First-principles data

Compound & Symmetry & System & Theory & Remark & Result & measured \\
\hline
In3Al2PSb4 & Cm & - & MS-PBEl & - & calculated lowest direct band-gap energy E_dir 0.402 eV & - \\
ZnTe & F-43m & Zr substituting for Zn, 1 in 16 & r2SCAN & - & calculated largest eigenvalue gap in the neighborhood of the Fermi level 1.280 eV; calculated HOMO-LUMO gap 0.426 eV & undoped ZnTe (F-43m): band gap = 2.3 eV (bulk) \\
CaNi₄Sn₆ & I4̄2m & (001) face, 14.0 Å thick & PET-OMat-S (machine-learned potential) & - & surface energy σ 0.5 J/m^2 & - \\
elpasolite Cs₂NaLaBr₆ & - & - & PBEsol & - & maximum phonon frequency at Γ (simulation cell) 181.3 cm^-1 & - \\
Cd₃Sn₂PbAs₃Sb₃ & Cm & - & r2SCAN & - & density 5.914 g/cm³; nearest-neighbor distance averaged over all atoms 2.677 Å; unit-cell parameter a 7.782 Å; lattice parameter b 13.49 Å; c-axis length 7.787 Å; angle between the a and c axes of the conventional cell 109.5 deg & - \\
Sr₂Pd₂Al & Fdd2 & (100) face, 10.2 Å thick & r2SCAN & - & work function Φ 2.9 eV & - \\
Co2BiO6 & P-31m & (11-20) surface, 4.9 Å film & PBEsol & - & surface energy σ 1.2 J/m^2 & - \\
NaMg₂AlS₄ & I4̄2m & - & WC & doubtful & hole effective mass (harmonic mean over directions) 1.803 m_e & - \\